Simulation summary

K3GdI6 (potassium gadolinium iodide) [C2]
functional: r2SCAN+rVV10, with HSE06's ε∞
static k value: 4.9